DFT results

Calculations on PtICl in C2/c with HSE06 yield a calculated band gap of 1.8 eV. With r2SCAN, we obtain for CrPSe$_{3}$ in C2/m a density of 4.41 g/cm³, an energy above competing phases of 69 meV/atom, a cohesive energy of 3.30 eV/atom and a states at Fermi level of 0.21 per eV per atom. Calculations on RbCuTe4 in P212121 with r2SCAN+rVV10 yield an energy given off on taking up O2 of 3.73 eV per molecule and a mass that the first step takes up as O2 of 6.1 %. Calculations on NiHfP in Pnma with PBE yield a density of 10.63 g/cm³, an energy above competing phases of -18 meV/atom, a cohesive energy of 5.94 eV/atom and a states at Fermi level of 0.49 per eV per atom. With r2SCAN, we obtain for GeH3AsO6 in P63 a net moment of 0.0 μB per atom. Calculations on Pb$_{2}$MgWO$_{6}$ (lead magnesium tungstate) in Pnnm with r2SCAN yield a net moment of 0.0 μB per atom. With r2SCAN, we obtain for BeAlBO₄ in I2₁2₁2₁ a net moment of 0.0 μB per atom. With r2SCANh, we obtain for Li$_{2}$BeSiO$_{4}$ (lithium beryllium silicate) in I$\bar{4}$ a calculated band gap of 8.1 eV.